Calculated properties

[r²SCAN ΔSCF on r²SCAN+rVV10 geometries] hydroxylated (0001) slab of wurtzite ZnO (bridging OH: 5.6 nm⁻²), O atom (in OH; bonded to H, and to 3 Zn of the surface) of reacted HCOOH (split into OH (on Zn) and CHO (on O and Zn)), coverage 0.92 per nm² (remark: not checked against measurements; the slab has an unscreened polarization field; other products may be lower): O 1s binding energy shift relative to O bonded to H and C in gas-phase HCOOH = -6.25 eV, ΔEIS(O 1s) relative to O bonded to H and C in gaseous HCOOH = -3.64 eV, O 1s final-state shift referenced to the O bonded to C and H in HCOOH(g) = -2.61 eV
[r²SCAN ΔSCF] amorphous oxide with a metal composition of In:Ga:Zn = 5:1:6, O atom (neighbours Zn at 2.01 Å (which has 4 O), Zn at 2.03 Å (4 O), In at 2.04 Å (5 O), In at 2.18 Å (6 O)), defect-free, quenched sample 7 (remark: not checked against measurements; a learned potential made the glass): ΔEB(O 1s) with respect to the pristine-film O average = 0.15 eV
[LAK ΔSCF on r²SCAN geometries] amorphous In-Zn oxide (In:Zn = 2:1), O atom (neighbours Zn at 2.04 Å (which has 4 O), In at 2.07 Å (5 O), In at 2.11 Å (5 O), Zn at 2.15 Å (4 O); 3.03 Å from the defect) at interstitial H (charge -1; as H on metal; nearest metals Zn at 1.6 Å, Zn at 2.4 Å, In at 2.7 Å, In at 3.3 Å and In at 3.4 Å) (remark: not checked against measurements; a learned potential made the glass; usually not the lowest form at this charge; without the cell's charged background, about 0.2 eV higher per unit of positive charge): ΔEB(O 1s) with respect to the pristine-film O average = 0.41 eV
[LAK ΔSCF on r²SCAN geometries] amorphous oxide with a metal composition of In:Ga:Zn = 1:2:1, O atom (of a hydroxyl; neighbours Zn at 2.06 Å (which has 4 O), In at 2.20 Å (6 O), In at 2.32 Å (6 O); H at 0.983 Å; 0.98 Å from the defect) at interstitial H (charge +1; as a hydroxyl; nearest metals Zn at 2.4 Å, Ga at 2.4 Å, In at 2.6 Å, In at 2.6 Å and In at 2.7 Å) (remark: a learned potential made the glass; without the cell's charged background, about 0.2 eV higher per unit of positive charge): ΔEB(O 1s) with respect to the pristine-film O average = 1.59 eV
[HSE06 ΔSCF on r²SCAN+rVV10 geometries] amorphous Si3N4 with surface densities of 4.3 F per nm² and 4.3 NH per nm², O atom (in C2H3O2; bonded to C; accepting an H bond from N) of reacted acetic acid (split into C2H3O2 (on Si) and H (on N)), coverage 0.86 per nm² (remark: not checked against measurements; one small patch, and a learned potential made the glass; the surface is metastable, as it has a lower form; other products may be lower): EB(O 1s) − EB(O 1s, O bonded to C in AcOH gas) = -1.13 eV
[r²SCAN ΔSCF] a-InZnO (In:Zn = 1:1), O atom (neighbours In at 2.07 Å (which has 4 O), In at 2.08 Å (5 O), In at 2.14 Å (6 O), In at 2.43 Å (6 O); 2.52 Å from the defect) at an O vacancy holding two H (charge 0; as two H on metals; the missing O was bonded to 2 In and 2 Zn; nearest metals Zn at 2.0 Å, In at 2.1 Å, Zn at 2.5 Å, In at 2.7 Å and In at 3.4 Å) (remark: not checked against measurements; a learned potential made the glass; the structure isn't a minimum in HSE06): ΔEB(O 1s) with respect to the pristine-film O average = -0.19 eV
[LAK ΔSCF on r²SCAN geometries] amorphous In-Ga-Zn oxide (In:Ga:Zn = 5:1:3), O atom (neighbours Ga at 1.81 Å (which has 4 O), In at 2.10 Å (6 O), In at 2.27 Å (5 O); 3.37 Å from the defect) at an O vacancy (charge 0; the missing O was bonded to 4 In; nearest metals In at 1.8 Å, In at 1.9 Å, In at 1.9 Å, In at 3.6 Å and In at 3.7 Å) (remark: not checked against measurements; a learned potential made the glass): ΔEB(O 1s) with respect to the pristine-film O average = -0.39 eV
[LAK ΔSCF on r²SCAN geometries] Ga2O3 with an amorphous structure, O atom (neighbours Ga at 1.81 Å (which has 4 O), Ga at 1.84 Å (4 O), Ga at 1.95 Å (4 O)), defect-free, quenched sample 7 (remark: not checked against measurements; a learned potential made the glass): ΔEB(O 1s) with respect to the pristine-film O average = 0.70 eV
[r²SCAN ΔSCF on HSE06 geometries] amorphous Al2O3 on amorphous InGaZnO4, O atom (bonded to 1 H at 0.98 Å, 1 Zn at 1.96 Å and 1 Ga at 1.99 Å; bonded to the added H; 1.7 Å into the amorphous InGaZnO4 from the interface) at Cu on Ga's site with added H (charge 0; spin moment 1 μB; 1.5 Å into the amorphous InGaZnO4 from the interface) in a stack (remark: atoms' shifts narrowly missed their lab check; one small model of the interface; the mean of any spin-split line; includes a wider rearrangement of the stack): defect-induced shift in the O 1s binding energy of the same atom = 2.18 eV
[LAK ΔSCF on r²SCAN geometries] amorphous oxide with a metal composition of In:Ga:Zn = 1:3:6, O atom (neighbours Zn at 1.96 Å (which has 4 O), Zn at 2.00 Å (4 O), Zn at 2.05 Å (4 O), Zn at 2.19 Å (4 O), In at 2.60 Å (6 O)), defect-free, quenched sample 5 (remark: not checked against measurements; a learned potential made the glass): ΔEB(O 1s) with respect to the pristine-film O average = 0.12 eV
[HSE06 ΔSCF on r²SCAN geometries] amorphous oxide with a metal composition of In:Ga:Zn = 10:1:1, O atom (neighbours Ga at 1.84 Å (which has 4 O), In at 2.02 Å (6 O), In at 2.10 Å (6 O); 2.98 Å from the defect) at an O vacancy (charge 0; the missing O was bonded to 2 Ga and 1 Zn; nearest metals Ga at 1.5 Å, Ga at 1.7 Å, Zn at 2.1 Å, Ga at 3.2 Å and In at 3.5 Å) (remark: not checked against measurements; a learned potential made the glass; it may ionize in a larger cell): ΔEB(O 1s) with respect to the pristine-film O average = -0.40 eV
[PBEsol ΔSCF on HSE06 geometries] orthorhombic Hf0.5Zr0.5O2(100)/amorphous SiO2 stack, O atom (bonded to 1 Hf at 1.92 Å and 1 Zr at 1.97 Å with an angle of 118°; 2.6 Å from the defect's centre; 0.4 Å into the orthorhombic Hf0.5Zr0.5O2 from the interface) at an O vacancy (charge -2; 3.0 Å into the orthorhombic Hf0.5Zr0.5O2 from the interface) in a stack (remark: atoms' shifts narrowly missed their lab check; one small model of the interface; the alloy is an ordered stand-in): defect-induced shift in the O 1s binding energy of the same atom = -0.74 eV, O 1s ΔBE, initial-state part (with defect minus without, same atom) = -0.53 eV, screening part of the defect-induced O 1s core-level shift (same atom, with vs. without the defect) = -0.21 eV